1. RuNiSi2 (P21): SevenNet-l3i5 (machine-learned potential) ΔH_f -0.6 eV per atom
2. CsPt2S3 (R-3m): PBEsol ΔH_f -0.7 eV per atom
3. SnGe2SiO8 (P2/m): MACE-MPA-0 (machine-learned potential) ΔH_f -2.0 eV per atom
4. ZnHfO3 (R3c): MACE-MPA-0 (machine-learned potential) (remark: doubtful) ΔH_f -2.8 eV per atom